First-principles data

Calculations on auricupride (Cu3Au) with r2SCAN meta-GGA yield an a-axis lattice constant of 3.7339 Å. Measurements on it find a = 3.75 Å (L1_2).